First-principles data

* SiO2 on Si(001) (model 2), O atom (bonded to 2 Si at 1.62 to 1.63 Å with an angle of 139°; 3.3 Å from the defect's centre; 1.6 Å into the amorphous SiO2 from the interface) at a Si dangling bond (backed by three Si, a centre of the Pb family) (charge 0; spin moment 1 μB; 1.3 Å into the Si from the interface) in a stack: r2SCAN ΔSCF on HSE06 geometries (remark: atoms' shifts narrowly missed their lab check; one small model of the interface; the mean of any spin-split line) ΔBE(O 1s) vs. the interior mean of defect-free amorphous SiO₂ -0.66 eV
* a-InGaZnO₄, O atom (neighbours Ga at 1.85 Å (which has 4 O), Zn at 2.05 Å (4 O), In at 2.20 Å (5 O), Zn at 2.26 Å (4 O); 2.93 Å from the defect) at an O vacancy holding one H (charge +1; as H on metal; the missing O was bonded to 2 Ga and 1 Zn; nearest metals Ga at 1.9 Å, Zn at 2.4 Å, Ga at 2.9 Å, Ga at 3.0 Å and In at 3.5 Å): r2SCAN ΔSCF (remark: not checked against measurements; a learned potential made the glass; without the cell's charged background, about 0.2 eV higher per unit of positive charge) O 1s chemical shift in binding energy, referenced to the average of all O sites in the defect-free film 0.52 eV
* metal-insulator-metal stack (amorphous Al₂O₃, Mo(110) electrodes, O excess of 6.2 atoms/nm²), O atom (bonded to 3 Al at 1.77 to 1.87 Å; 4.7 Å into the amorphous Al2O3 from the electrode's outer plane) in a stack: LAK ΔSCF on r2SCAN geometries (remark: atoms' shifts narrowly missed their lab check; one small model of the interface; the stack has a lower, rebuilt form; the shift's zero is unsure by a few tenths of an eV) ΔEB(O 1s) relative to the a-Al₂O₃ average taken 3–5.5 Å from the metal electrode 0.10 eV
* monoclinic zirconia [P2₁/c], Si_Zr–V_O complex, charge +2, on the O site with 4 Zr at 2.15 to 2.27 Å and the O site with 3 Zr at 2.05 to 2.16 Å, atom: O with 1 Si at 1.70 Å and 2 Zr at 2.17 to 2.69 Å, part of the defect: r2SCAN ΔSCF (remark: such values missed their lab check) ΔEB(O 1s) relative to the perfect-crystal O site average 1.19 eV, initial-state term of ΔEB(O 1s) (reference: mean over O sites in the perfect lattice) 0.93 eV, final-state contribution to the O 1s core-level shift relative to the average over O sites in the perfect crystal 0.26 eV
* clean (100) facet of the cubic polymorph of TaN (distorted structure), O atom (bonded to H and O, and to Ta of the surface) of intact adsorbed H2O2, surface coverage 0.65 nm⁻²: RPBE ΔSCF on r2SCAN+rVV10 geometries (remark: not checked against measurements; the thin slab distorts; the surface is metastable, as it has a lower form; the slab is probably too thin, so it may be 0.4 eV off; at best metastable, as a reacted form is lower) ΔEB(O 1s) relative to H₂O₂(g) (O bound to H and O) after adding Φ of the adsorbate-free surface -4.04 eV
* non-crystalline SiO₂ carrying 4.1 fluorine atoms per nm² of surface, O atom (in C3H6O; bonded to C, and to Si of the surface) of reacted acetone (inserted into a surface Si-O bond), surface coverage 0.69 nm⁻²: HSE06 ΔSCF on r2SCAN+rVV10 geometries (remark: not checked against measurements; one small patch, and a learned potential made the glass; the surface is metastable, as it has a lower form; other products may be lower) core-level O 1s binding-energy shift (relative to O bonded to C in gaseous acetone) 0.45 eV
* a-HfO₂/a-SiO₂ MIM structure (TiN(001) electrodes, added O dose of 1.7 × 10¹⁴ atoms/cm²), O atom (bonded to 3 Hf at 2.05 to 2.25 Å; 2.8 Å from the defect's centre; 4.3 Å into the amorphous HfO2 from the electrode's outer plane) at N on O's site (2.0 Å into the amorphous HfO2 from the electrode's outer plane) in a stack: PBEsol ΔSCF on r2SCAN geometries (remark: atoms' shifts narrowly missed their lab check; one small model of the interface; the shift's zero is unsure by a few tenths of an eV) O 1s CLS vs. the mean BE 3–5.5 Å from the metal in defect-free a-HfO₂ -0.09 eV, initial-state contribution to the O 1s core-level shift relative to the average line 3 to 5.5 Å from the metal in defect-free amorphous HfO₂ -0.06 eV, final-state relaxation contribution to the O 1s BE shift relative to the average for atoms 3 to 5.5 Å from the metal in pristine amorphous HfO₂ -0.03 eV
* clean (010) face of orthorhombic NiSi (Pnma, shortest axis b), O atom (in C5CrO5; bonded to C, and to Si of the surface) of reacted Cr(CO)6 (split into C5CrO5 (on Ni and Si) and CO (on Ni)), surface coverage 0.89 nm⁻²: r2SCAN ΔSCF on r2SCAN+rVV10 geometries (remark: not checked against measurements; the thin slab distorts; the surface is metastable, as it has a lower form; other products may be lower) O 1s XPS chemical shift referenced to O bonded to C in the free Cr(CO)₆ molecule after addition of the adsorbate-free surface's work function -1.93 eV, initial-state part of BE(O 1s) + Φ(adsorbate-free surface) − BE(1s of C-bonded O in Cr(CO)₆ gas) 0.50 eV, screening term in ΔEB(O 1s) relative to C-bound O in Cr(CO)₆(g), with the adsorbate-free work function φ added to the Fermi-referenced EB -2.43 eV